Simulation summary

| Crystal | System | Method | Remark | Initial-state O 1s core-level binding energy shift relative to the O average in the defect-free film [eV] | Change in the atom's initial-state O 1s binding energy on introducing the defect [eV] |
|---|---|---|---|---|---|
| amorphous In-Zn-O with In:Zn = 1:2 | O atom (bonded to 1 In and 3 Zn; 3.13 Å from the defect) at interstitial H (charge -1; as H on metal; nearest metals Zn at 1.9 Å, In at 1.9 Å, Zn at 1.9 Å, Zn at 3.2 Å and Zn at 3.2 Å) | r2SCAN | not checked against measurements; a learned potential made the glass; usually not the lowest form at this charge; includes a lasting rearrangement of the glass; without the cell's charged background, about 0.2 eV higher per unit of positive charge; with the core hole its sign may differ | -0.05 | 0.07 |
| amorphous In-Ga-Zn oxide (In:Ga:Zn = 3:2:1) | O atom (bonded to 1 In, 1 Ga and 1 Zn; 3.24 Å from the defect) at an O vacancy holding one H (charge +1; as H on metal; the missing O was bonded to 1 In, 2 Ga and 1 Zn; nearest metals Ga at 1.8 Å, In at 2.0 Å, Ga at 2.6 Å, Zn at 3.1 Å and Ga at 3.2 Å) | r2SCAN | not checked against measurements; a learned potential made the glass; without the cell's charged background, about 0.2 eV higher per unit of positive charge; with the core hole its sign may differ | -0.20 | 0.17 |
| a-InGaZnO (In:Ga:Zn = 1:4:1) | O atom (bonded to 3 Ga; 2.80 Å from the defect) at an O vacancy holding one H (charge -1; as H on metal; the missing O was bonded to 1 In, 2 Ga and 1 Zn; nearest metals Ga at 1.7 Å, Zn at 2.1 Å, In at 2.3 Å, Ga at 2.6 Å and Ga at 3.4 Å) | r2SCAN | not checked against measurements; a learned potential made the glass; metals trap two of the electrons, and in HSE06 such forms are almost never as stable as charge +1; includes a lasting rearrangement of the glass; without the cell's charged background, about 0.2 eV higher per unit of positive charge; with the core hole its sign may differ | 0.00 | 0.03 |
| amorphous Ga-Zn-O with Ga:Zn = 1:2 | O atom (neighbours Ga at 1.91 Å (which has 4 O), Zn at 2.01 Å (3 O), Zn at 2.01 Å (4 O), Zn at 2.01 Å (4 O); 2.94 Å from the defect) at an O vacancy holding one H (charge +1; as H on metal; the missing O was bonded to 1 Ga and 3 Zn; nearest metals Zn at 1.7 Å, Zn at 2.3 Å, Zn at 2.5 Å, Zn at 2.6 Å and Ga at 3.3 Å) | r2SCAN | not checked against measurements; a learned potential made the glass; includes a lasting rearrangement of the glass; without the cell's charged background, about 0.2 eV higher per unit of positive charge; with the core hole its sign may differ | 0.41 | 1.07 |
| amorphous In-Ga oxide (In:Ga = 1:1) | O atom (bonded to 2 In and 2 Ga; to 1 In and 2 Ga without the defect; 3.49 Å from the defect) at an O vacancy (charge 0; the missing O was bonded to 1 In and 2 Ga; nearest metals In at 1.3 Å, Ga at 1.6 Å, In at 3.5 Å, Ga at 3.5 Å and Ga at 3.5 Å) | r2SCAN | not checked against measurements; a learned potential made the glass; includes a lasting rearrangement of the glass; with the core hole its sign may differ | -0.13 | -0.15 |
| non-crystalline Ga2O3 | O atom (bonded to 3 Ga; 3.09 Å from the defect) at an O vacancy (charge +2; the missing O was bonded to 2 Ga; nearest metals Ga at 2.5 Å, Ga at 2.9 Å, Ga at 3.2 Å, Ga at 3.4 Å and Ga at 3.6 Å) | r2SCAN | not checked against measurements; a learned potential made the glass; includes a lasting rearrangement of the glass; without the cell's charged background, about 0.2 eV higher per unit of positive charge; with the core hole its sign may differ | -0.40 | 0.22 |
| a-InGaZnO (In:Ga:Zn = 2:1:3) | O atom (bonded to 3 In; to 2 In and 1 Ga without the defect; 2.89 Å from the defect) at interstitial H (charge -1; as a hydroxyl; nearest metals In at 2.5 Å, In at 2.5 Å, Zn at 2.9 Å, In at 2.9 Å and Zn at 3.0 Å) | r2SCAN | not checked against measurements; a learned potential made the glass; metals trap two of the electrons, and in HSE06 such forms are almost never as stable as charge +1; includes a lasting rearrangement of the glass; without the cell's charged background, about 0.2 eV higher per unit of positive charge; with the core hole its sign may differ | -0.78 | -0.87 |
| a-InGaZnO (In:Ga:Zn = 1:1:2) | O atom (bonded to 1 In and 3 Zn; 2.94 Å from the defect) at interstitial H (charge -1; as H on metal; nearest metals Ga at 1.7 Å, In at 1.9 Å, Zn at 2.8 Å, Zn at 2.9 Å and Zn at 3.2 Å) | r2SCAN | not checked against measurements; a learned potential made the glass; usually not the lowest form at this charge; without the cell's charged background, about 0.2 eV higher per unit of positive charge; with the core hole its sign may differ | -0.14 | -0.25 |